When orthorhombic diniobium pentoxide (Nb2O5) (space group Pnma, No. 62) is calculated with DFT (r2SCAN) (remark: doubtful: the result may have an error that comes from the set-up or the analysis), the average first-shell bond length around the Nb site is 1.946 Å.
When monoclinic Nb2Re2S7Te (space group Pm, No. 6) is calculated with r²SCAN+D3(BJ), the average first-shell bond length around the Nb site is 2.448 Å.
We ran DFT (PBEsol) on monoclinic Nb9Ir (space group C2/m, No. 12) and found that its average first-shell bond length around the Nb site is 2.951 Å.